At the hybrid DFT (HSE06) level, a Ni_{Al} center in luzonite Ga0.75Al0.25As (ordered phase of the alloy) shows a minimum Ni–As interatomic distance in charge state 0 of 2.37 angstrom, a Ni displacement from the ideal lattice site, charge state 0 of 0.02 angstrom, a minimum Ni–As interatomic distance in charge state -1 of 2.37 angstrom, a Ni displacement from the ideal lattice site, charge state -1 of 0.14 angstrom, a minimum Ni–As interatomic distance in charge state -2 of 2.35 angstrom and a Ni displacement from the ideal lattice site, charge state -2 of 0.01 angstrom.